Simulation summary

* Al3PAsSb (Cm), (010) surface, 8.2 Å film: PBEsol ionisation energy 5.34 eV
* LiB4Ge (Pmmm), Pb substituting for Li, 1 in 4: PBE lattice parameter a 3.030 Å, b lattice parameter 3.863 Å, unit-cell parameter c 5.257 Å, mean dopant-site bond length (CN = 12) 2.782 Å, volumetric strain based on volume per atom 7.565 %